CdPb$_2$S$_3$ [Immm], (1 0 0) face, 6.0 Å thick film by WC → work function 4.44 eV
ZrCoZn4 [Pmma] by rMS-RPBEl → density of states within about 0.4 eV of the Fermi energy 0.483 states/eV per atom
MgAg3, (0001) film, about 7 Å thick by HISS → work function 4.29 eV
Hf$_5$Se$_4$ [I4/m] by PET-MAD-S 1.6 (machine-learned potential) (remark: without LO-TO splitting) → top zone-centre optical mode 206 1/cm